Simulation summary

Within rVV10, ordered GeS1.5Te0.5 (space group Pmn2_1) is found to have a volume per atom of 24.5 Å³/atom.
Within SCAN+rVV10, Zr3N2 (space group R-3m) (P = 1.5 GPa) is found to have a volume per atom of 14.4 Å³/atom.